Task: estimate the optB88-vdW result for an ultrathin sheet of ordered PtS₀.₅Se₁.₅ (Pm) (1-layer slab).
Answer: cleaving energy 0.42 J/m^2

Task: estimate the SevenNet-l3i5+D3(BJ) (machine-learned potential) result for AlGa₂In₂N₈Y₃ (C222).
Answer: formation energy per atom -0.76 eV atom⁻¹

Task: estimate the PBE+D3(BJ) result for a selenium-for-arsenic substitution in AsGa₃Sb₂ (P3m1) (1/4 substitution) (remark: doubtful: it includes the strain energy of another functional's geometry).
Answer: substitutional energy 0.04 eV

Task: estimate the DFT-PBEsol result for the (112̄0) face of Li₂N₂Sn (P3̄m1) (film 6.5 angstroms in thickness).
Answer: computed smallest direct gap 0.933 eV

Task: estimate the PET-OMat-S (machine-learned potential) result for the (110) face of ordered In₀.₅Al₀.₅Sb (I4̄2d) (film 6.7 angstroms in thickness).
Answer: γ_surf 0.45 J/m^2

Task: estimate the DFT (LDA) result for the (101̄0) face of AsGa₆P₂Sb₃ (P31m) (film 12.5 angstroms in thickness) (remark: doubtful: it includes the strain energy of another functional's geometry).
Answer: γ_surf 0.53 J/m^2

Task: estimate the DFT-PBEsol result for the (110) face of LaOS (Cmce) (film 10.7 angstroms in thickness).
Answer: γ_surf 0.97 J/m^2

When MgO (Fm-3m) is measured, the ionisation energy is 9.1 eV (UPS).
Q: What does DFT-r2SCAN give for the (110) surface of MgO (Fm-3m) (22.3 Å film)?
A: The ionization energy is 4.83 eV.

Q: What does DFT-PBEsol give for a neutral vacancy on the molybdenum sublattice (site 3 of 3) in CMo₃N₃Ti (P3m1) (supercell size: 32 atoms)?
A: The average outward displacement of the defect's nearest neighbors is 0.017 angstrom and the largest host-atom relaxation distance is 0.074 angstrom.

Q: What does PET-OMAD-S (machine-learned potential) give for Mg₂O₃Zn (C2/m)?
A: The atomic volume is 9.5 Å^3/atom.

Task: estimate the SevenNet-0 (machine-learned potential) result for MnV₃ (Cmmm) (remark: doubtful: it relaxed to a cell whose proportions differ from the given one's by over 8%).
Answer: atomic volume 12.5 Å^3/atom

Task: estimate the DFT-PBEsol result for a neutral Si-on-Ge antisite (site 5 of 5) in SiGe (Imm2) (30-atom cell).
Answer: average outward displacement of the defect's nearest neighbors -0.038 angstrom and largest host-atom relaxation distance 0.039 angstrom

Q: What does PBEsol0 give for GeN₄Si₂ (Cc)?
A: The computed largest spacing between adjacent energy levels near the Fermi level is 5.731 eV and the computed energy gap between occupied and unoccupied states is 5.731 eV.

Task: estimate the DFT-r2SCAN result for an ultrathin sheet of Se₄SnZr (P2/m) (thickness of 2 layers).
Answer: E_vac − E_F 6.10 eV

Q: What does DFT-HSE06 give for the (010) face of CCsN (Amm2) (film 17.2 angstroms in thickness)?
A: The E_vac − E_CBM is 0.96 eV.

Task: estimate the DFT-PBE result for LuO₇Si₂Y (C2).
Answer: atomic volume 13.1 Å^3/atom